amorphous In-Zn oxide (In:Zn = 1:5), Zn atom (bonded to 4 O; 3.98 Å from the defect) at an O vacancy with one H 3.5 Å away (charge -1; as H on metal; the missing O was bonded to 1 In and 3 Zn; the metals nearest to the vacant site are In at 1.6 Å, Zn at 1.9 Å, Zn at 2.6 Å, Zn at 2.6 Å and Zn at 3.0 Å); LAK on r2SCAN geometries (remark: such values missed their lab check; a learned potential made the glass; metals trap two of the electrons, and in HSE06 such forms are almost never as stable as charge +1; includes a lasting rearrangement of the glass); ⁶⁷Zn quadrupole coupling constant (C_Q) 45.7 MHz
a-Ga-Zn-O (cation ratio Ga:Zn = 1:5), Zn atom (bonded to 4 O; 2.97 Å from the defect) at interstitial H (charge -1; as a hydroxyl; nearest metals Zn at 2.3 Å, Zn at 2.3 Å, Ga at 2.4 Å, Zn at 2.4 Å and Zn at 2.6 Å); LAK on r2SCAN geometries (remark: such values missed their lab check; a learned potential made the glass; it may ionize in a larger cell; metals trap two of the electrons, and in HSE06 such forms are almost never as stable as charge +1); ⁶⁷Zn quadrupole coupling constant (C_Q) -18.6 MHz
amorphous Ga-Zn oxide (Ga:Zn = 1:1), Zn atom (bonded to 5 O at 1.89 to 2.47 Å), defect-free, quenched sample 8; r2SCAN with semicore states (remark: such values missed their lab check; a learned potential made the glass; the sign means little, as η is near 1); ⁶⁷Zn quadrupole coupling constant (C_Q) -19.1 MHz